Calculated properties

| crystal | system | theory | remark | mean length of the bonds involved in the stretch [Å] |
|---|---|---|---|---|
| dried amorphous SiO₂ with strained, exposed Si sites and 1.4 free OH/nm² | band of the Si-O stretch of OH bonded to Si (mixed with the motion of the slab's own bonds; one mode per cell) at the reacting site before the step O-H* + SiMe3(NMe2) → O-SiMe3* + HNMe2, 1.5 nm² cell | GGA-PBEsol | one small patch, and a learned potential made the glass | 1.630 |
| otherwise H-terminated Si(001)-2×1 | band of the antisymmetric Si-H stretch of SiH3 bonded to Ge (2 modes per cell) at the reacting site after the step Si2H6(g) → SiH3* + SiH3* (at the two atoms of one dimer (bare Si and bare Ge)), 2.4 nm² cell | rev-vdW-DF2 | the product may have lower forms | 1.496 |